Simulation summary

We ran DFT (LDA) on a neutral Ti-site vacancy (V_{Ti}) (site 1 of 2) in monoclinic HfZrTi₄N₆ in C2/m, no. 12 (calculated in a cell of 24 atoms) and found that its density of states within about 0.4 eV of the Fermi level is 0.343 states/eV per atom.
We ran DFT (PBEsol) on a Te dopant on a Sb site (Te_{Sb}) (site 1 of 2) in trigonal In₃PSb₂ in P3m1, no. 156 (1 out of 8) and found that its density of states within about 0.4 eV of the Fermi level is 0.126 states/eV per atom.
When NbSiC2 in P63mc is calculated with RPBE, the density of states within about 0.4 eV of the Fermi level is 0.398 states/eV per atom.
When a (112̄0)-oriented surface of niccolite (NiAs) (thickness t = 7.2 Å) is calculated with DFT (PBE), the density of states within about 0.4 eV of the Fermi level is 0.595 states/eV per atom.
When Ga substituting for Al in WAl12 in Im-3 (1 in 24) is calculated with DFT (r2SCAN), the density of states within about 0.4 eV of the Fermi level is 0.308 states/eV per atom.
When a nanosheet of TaPtS₃Te is calculated with DFT (PBEsol) (remark: doubtful), the density of states within about 0.4 eV of the Fermi level is 0.428 states/eV per atom.
When a Pb dopant on a Ti site (Pb_{Ti}) (site 2 of 2) in rhombohedral HfTi₃N₄ in R3̄m, no. 166 (1 out of 12) is calculated with DFT (PBE), the density of states within about 0.4 eV of the Fermi level is 0.414 states/eV per atom.
When a Hf dopant on a Sc site (Hf_{Sc}) in cubic NaMg₄Sc in F4̄3m, no. 216 (1 out of 4) is calculated with DFT (PBEsol), the density of states within about 0.4 eV of the Fermi level is 0.801 states/eV per atom.